Simulation summary

Formula, Symmetry, Functional, Magnitude of the Au quadrupole coupling constant [MHz], Highest zero-field quadrupole resonance frequency of the Au nuclei [MHz]
TiAuAl, P63/mmc, r²SCAN, 207, 103